Computed values

compound; symmetry; case; method; strain energy [meV/atom]; mean in-plane stress σ_∥ (positive = tensile) [GPa]
NaCaLaBr6; P3, No. 143; (11-20) in-plane biaxial strain of -0.75%; r2SCAN+SOC; 0.506; -0.383